PdNi3Hf4 [Pmm2] by r2SCAN → energy width ΔE of the hyperbolic window 0.00 eV, mean ε2 over 800–2500 nm (interband only, no Drude term) 45